Calculated properties

We ran r2SCAN+rVV10 on a surface N atom (bonded to 2 Si, and to Hf of the adsorbate; 1.5 Å below the adsorbate-free surface's top heavy atom) beside the adsorbed product of the step Hf-N-H* + Si2Cl6 → Hf-N-Si(SiCl3)Cl2* + HCl (earlier: HfCl4 binds at N-H and loses Cl as HCl, then NH3 replaces the grafted group's Cl with NH2, releasing HCl (three times); SiCl3 = trichlorosilyl) on β-Si3N4(0001) slab terminated by 6.0 NH2 and 6.0 NH per square nanometer of surface (coverage 0.67 per nm²) (remark: the product may have lower forms) and found that its N–Si bond length is 1.69 Å and its distance from surface N to the bonded Hf atom of the adsorbate is 2.13 Å.